DFT results

CuAu-I GaAlAs2, cadmium substitutional on gallium, chemically ordered alloy by r2SCAN → Q_Bader(Cd), q = -1 0.53 e
tetragonal zirconium oxide, cadmium substitutional on zirconium by r2SCAN (remark: this charge state isn't settled) → Q_Bader(Cd), q = +2 1.38 e
rhombohedral ZnInGaO4 (IGZO) (No. 160), cadmium substitutional on indium by r2SCAN → Q_Bader(Cd), q = -1 1.30 e
2H-tungsten disulphide, cadmium substitutional on tungsten by r²SCAN+rVV10 → Q_Bader(Cd), q = -1 0.91 e
3C-SiC (F-43m), Cd on C's site by r2SCAN (remark: this charge state isn't settled) → Q_Bader(Cd), q = +2 -0.08 e, Q_Bader(Cd), q = +1 -0.64 e, Q_Bader(Cd), q = 0 -0.68 e
tetragonal rutile stannic oxide, cadmium substitutional on tin by r2SCAN → Q_Bader(Cd), q = 0 1.55 e, Q_Bader(Cd), q = -1 1.48 e, Q_Bader(Cd), q = -2 1.38 e
diamond cubic Si (Fd-3m), Cd on Si's site by r2SCAN (remark: may be far off, from a poor partition) → Q_Bader(Cd), q = -1 -0.07 e, Q_Bader(Cd), q = -2 -0.11 e
CdF2(111), top Cd atom (originally bonded to 7 F) carrying 1 hfac (the surface has 1 F fewer), cell area 1.50 nm² by r²SCAN+rVV10 → Bader partial charge on the cadmium atom 1.52 e, total Bader charge on the ligands -0.77 e, outward displacement Δz of the cadmium atom 0.13 angstrom, shortest Cd–surface bond length 2.30 angstrom, number of remaining Cd–surface bonds 6